DFT results

1. ScGaAlN3 (space group P63mc), P substituting for N (next to 3 Al and 1 Sc), 1 in 18: LDA (remark: doubtful: it includes the strain energy of another functional's geometry) substitution energy 2.26 eV